Computed values

MoAl [Fd-3m]
functional: HSE06
volume: 15 Å³ per atom